DFT results

When Cs5Fe2MnO6 [I-42d] is calculated with PBE+U, the unit cell dimension a is 8.976 Å and the length of lattice vector c is 16.47 Å.